According to transition-state theory with Eckart tunneling on ωB97M-V//ωB97X-D3(BJ), the homogeneous gas-phase protolytic reaction between GeH$_2$Cl$_2$ and H$_2$ producing GeH$_3$Cl and HCl (remark: this method missed its lab check on rates) has a log10 of the reaction probability per collision (100 °C, high-pressure limit) of -32.0, a log10 of the reaction probability per collision (200 °C, high-pressure limit) of -25.9, a log10 of the reaction probability per collision (300 °C, high-pressure limit) of -21.9 and a log10 of the reaction probability per collision (400 °C, high-pressure limit) of -19.1.